melt-quenched amorphous Fe75W7P18 (at.%) by DFT (r2SCAN) (remark: a learned potential made the glass) -> density 8.254 g/cm³, mean coordination 12.27, mean bond length 2.584 Å, formation energy -0.039 eV/atom